DFT results

Calculations on CdZn2S2Se (space group I-4m2, #119) with GGA-PBEsol yield a calculated minimum direct band gap of 1.252 eV.
Calculations on CdBeSSe (space group Pmn21, #31) (ε_biax = +1.6% in the (001) plane) with DD-r2SCANH yield a calculated minimum direct band gap of 3.491 eV.